First-principles data

When CrFeAl (space group P3m1) is calculated with r2SCAN, the density is 5.86 g/cm³, the energy above competing phases is 160 meV/atom, the cohesive energy is 3.95 eV/atom and the states at Fermi level is 0.62 per eV per atom.